Calculations on the (100) surface of BaScSn [P4/nmm] (7.4 Å film) with r²SCAN yield a surface energy γ of 0.80 J/m². With r2SCAN+SOC, we obtain for Ti₂InN (11-20) [R3m] (6.1 Å thick layer) (remark: doubtful: it includes the strain energy of another functional's geometry) a surface energy γ of 1.85 J/m². With BEEF-vdW, we obtain for Hf₂MoZn₂ (100) [Cmmm] (5.4 Å thick layer) (remark: doubtful: it includes the strain energy of another functional's geometry) a surface energy γ of 1.73 J/m². Calculations on ZrTiGeSi₃ (100) [C2] (4.3 Å thick layer) with WC (remark: doubtful: it includes the strain energy of another functional's geometry) yield a surface energy γ of 1.62 J/m². Calculations on Zr₃C (11-20) [R-3m] (4.9 Å thick layer) with HSE06 (remark: doubtful: it includes the strain energy of another functional's geometry) yield a surface energy γ of 2.18 J/m². Calculations on Cs₂AgF₄ (100) [I4/mmm] (11.1 Å thick layer) with PET-MAD-S 1.6 (machine-learned potential) yield a surface energy γ of 0.32 J/m². With r²SCAN, we obtain for the (100) surface of Co3AlSi5 [C2/c] (11.4 Å film) a surface energy γ of 1.87 J/m². Calculations on the (110) surface of YCrO4 [I41/amd] (5.0 Å film) with BLYP (remark: doubtful: it includes the strain energy of another functional's geometry) yield a surface energy γ of 0.61 J/m².